elemental silicon (#227), W interstitial at the 90° Shockley partial dislocation, Burgers vector 1/6⟨112⟩, line along ⟨110⟩, glide plane (111), core structure: glide set, with the single-period reconstruction, one defect per 15.4 Å of line | dielectric-dependent r2SCAN hybrid on r2SCAN geometries (remark: the same calculation in r2SCAN missed its lab check) | binding energy to the dislocation in charge state 0 (positive = attractive): 0.81 eV
gaseous Al(SH), name: (sulfanyl)aluminium | G0W0@ωB97X-D3(BJ)//ωB97X-D3(BJ) (remark: not checked against measurements) | ionisation energy of occupied level 2, counted from the highest, degenerate levels grouped: 10.0 eV | ionisation energy of occupied level 3, counted from the highest, degenerate levels grouped: 12.5 eV | ionisation energy of occupied level 4, counted from the highest, degenerate levels grouped: 14.1 eV | ionisation energy of occupied level 5, counted from the highest, degenerate levels grouped: 22.1 eV
adsorbate-free Ru(0001), C atom (bonded to H, 2 C and Co; C-C 1.46 Å, C-Co 2.11 Å) of intact adsorbed CoCp2, coverage 0.99 per nm² | RPBE ΔSCF on r2SCAN+rVV10 geometries (remark: not checked against measurements; may be in another magnetic state) | EB(C 1s) + Φ(adsorbate-free surface) − EB(C 1s of C bonded to 4 H in gas-phase CH4): -0.97 eV
MgZnSe2 (P-4m2), La on Zn's site, an ordered alloy | r2SCAN+rVV10 with HSE06 band edges (remark: a further charge may be stable; this method missed its lab check) | highest thermodynamically stable charge state: 1 e | lowest stable net charge: 0.00 e
F-43m GaSb containing 5.5×10²⁰ cm⁻³ of P_Sb defects (3.12% of Sb sites), periodic array of neutral dopants, at the undoped r2SCAN+rVV10 lattice, no spin-orbit coupling | TASK on r2SCAN geometries (remark: not checked against measurements) | dopant scattering strength for electrons 0.14 eV from the band edge at scattering vector 0.89 Å⁻¹, as rms matrix element times cell volume: 120 eV Å³
hydroxylated α-cristobalite SiO2(101) (single silanols, 4.9 OH/nm²), Si atom (in C3H9ClSbSiTe; bonded to 3 C and Te) of the adsorbed product of the step O-SbCl2* + Te(SiMe3)2 → O-SbCl(Te(SiMe3))* + SiMe3Cl (earlier: SbCl3 binds at O-H and loses Cl as HCl), coverage 0.61 per nm² | r2SCAN ΔSCF on r2SCAN+rVV10 geometries (remark: not checked against measurements; the product may have lower forms) | initial-state part of the Si 2p3/2 shift (relative to Si bonded to 3 C and Te in gaseous Te(SiMe3)2): 0.42 eV
perovskite SrTiO3 with 1 Nd for Sr and 1 Al for Ti in 8 formula units, one quasi-random cell, stress-free | DFT (PBEsol) (remark: not checked against measurements) | total energy relative to the perovskite end members (0.875 SrTiO3 + 0.125 NdAlO3): 37.2 meV per formula unit
amorphous multicomponent oxide with In, Ga and Zn cations in a mole ratio of 2:3:1, O atom (bonded to 1 In and 2 Ga; 3.31 Å from the defect) at interstitial H (charge -1; as a hydroxyl; nearest metals In at 2.3 Å, Ga at 2.5 Å, Ga at 2.6 Å, Ga at 2.7 Å and Zn at 3.0 Å) | r2SCAN meta-GGA (remark: not checked against measurements; a learned potential made the glass; metals trap two of the electrons, and in HSE06 such forms are almost never as stable as charge +1; includes a lasting rearrangement of the glass; without the cell's charged background, about 0.2 eV higher per unit of positive charge; with the core hole its sign may differ) | initial-state contribution to the O 1s binding energy shift from the average over O atoms in the defect-free film: -0.42 eV | O 1s BE shift (initial state only, same atom, defective minus pristine): -0.08 eV
amorphous multicomponent oxide with In, Ga and Zn cations in a mole ratio of 1:3:6, O atom (bonded to 1 Ga and 2 Zn; to 1 Ga and 3 Zn without the defect; 2.49 Å from the defect) at an O vacancy (charge +2; the missing O was bonded to 1 In, 1 Ga and 2 Zn; nearest metals Ga at 2.2 Å, Zn at 2.2 Å, Zn at 2.3 Å, In at 2.5 Å and Zn at 2.9 Å) | HSE06 on r2SCAN geometries (remark: such values missed their lab check; a learned potential made the glass) | nuclear quadrupole coupling constant C_Q of ¹⁷O: 4.24 MHz
phosphorus vacancy near the interface of Al2O3 with the In-terminated (001) surface of InP, 7.9 Å into the InP from interface 2, the lower cation-terminated (001) face of InP against Al2O3, at a site bonded to 4 In | HSE06 hybrid DFT (remark: one site in one model) | total spin magnetic moment (q = +2): 1 μB | d(In–In), shortest across the vacancy in the +2 charge state: 4.43 Å | max. Hirshfeld spin per atom (In, q = +2): 0.28 μB
bare Ir(111), O atom (in C5O5W; bonded to C; O-C 1.17 Å; one of 2 alike) of the adsorbed product of the step W(CO)6 → W(CO)5* + CO*, coverage 0.98 per nm² | PBEsol ΔSCF on r2SCAN+rVV10 geometries (remark: its lab check passed, but had no case like this; the product may have lower forms) | BE(O 1s) relative to the Fermi edge with single-line experimental calibration: 530.92 eV
the reaction SiH3N(CH3)2* → N(CH3)2* + SiH3* on Co/Si-terminated CoSi(100) precovered with 3.2 Me-amd per nm², 1.56 nm² cell, Me-amd: N,N'-dimethylacetamidinate | optB88-vdW//rev-vdW-DF2 (remark: the same calculation in rev-vdW-DF2 missed its lab check on clean surfaces' barriers; the layer has a lower arrangement that the search missed; only an estimate, as no saddle converged; the clean surface's cell may differ in width) | ETS(covered) − ETS(clean), both relative to the gas phase: 2.23 eV
amorphous-Al2O3/β-Ga2O3(-201) stack, Ga atom (bonded to 4 O at 1.81 to 1.95 Å; 2.4 Å from the defect's centre; 4.0 Å into the β-Ga2O3 from the interface) at interstitial H (charge +1; 4.0 Å into the β-Ga2O3 from the interface) in a stack | HSE06 hybrid DFT (remark: one small model of the interface; the glass has partly ordered) | gallium partial atomic charge (IAO scheme, ground state): 1.16 e
a Ge dangling bond (backed by three Ge) near the interface of Al2O3 on Ge(001), 0.7 Å into the Ge from interface 1, the upper (001) face of Ge against Al2O3, total charge 0, reaction: Ge-H + H2O → Ge-OH + H2 | r2SCAN meta-GGA (remark: one path at one site in one model; an end point may not be fully relaxed; more than one step, with one saddle converged; the path dips below its start; not checked against measurements) | Ea,fwd: 1.12 eV
amorphous multicomponent oxide with In, Ga and Zn cations in a mole ratio of 5:1:6, In atom (bonded to 6 O; 3.82 Å from the defect) at an O vacancy holding two H (charge +2; as one H on metal and a hydroxyl; the missing O was bonded to 1 In and 2 Zn; nearest metals Zn at 1.9 Å, Zn at 2.0 Å, In at 2.2 Å, Zn at 2.7 Å and Zn at 3.1 Å) | r2SCAN meta-GGA (remark: not checked against measurements; a learned potential made the glass; without the cell's charged background, about 0.2 eV higher per unit of positive charge; with the core hole its sign may differ) | initial-state contribution to the In 1s binding energy shift from the average over In atoms in the defect-free film: -0.53 eV | In 1s BE shift (initial state only, same atom, defective minus pristine): -0.14 eV
adsorbate-free Rh(111), surface Rh atom (bonded to 9 Rh, and to Al of the adsorbate; level with the adsorbate-free surface's top heavy atom; one of 3 alike) beside the adsorbed product of the step AlMe2* → AlMe* + Me* (earlier: AlMe3 monomer dissociates at its bond to Me), coverage 1.01 per nm² | PBEsol ΔSCF on r2SCAN+rVV10 geometries (remark: its lab check passed, but had no case like this; the product may have lower forms) | BE(Rh 3d5/2) relative to the Fermi edge with single-line experimental calibration: 306.83 eV | XPS chemical shift of Rh 3d5/2 from the substrate component: -0.39 eV